At the HSE06 with spin–orbit coupling level, free carriers (electrons) in Cs6OCl4 in R-3c shows a Seebeck coefficient at 900 K (doping 1e+18 per cm³) of -524 μV/K, a Seebeck coefficient at 900 K (doping 1e+19 per cm³) of -328 μV/K and a Seebeck coefficient at 900 K (doping 1e+20 per cm³) of -149 μV/K.
According to r2SCAN with spin–orbit coupling, free carriers (electrons) in Ca3P6O6N8 in P-3 has a Seebeck coefficient at 900 K (doping 1e+18 per cm³) of -690 μV/K, a Seebeck coefficient at 900 K (doping 1e+19 per cm³) of -492 μV/K, a Seebeck coefficient at 900 K (doping 1e+20 per cm³) of -299 μV/K and a Seebeck coefficient at 900 K (doping 1e+21 per cm³) of -126 μV/K.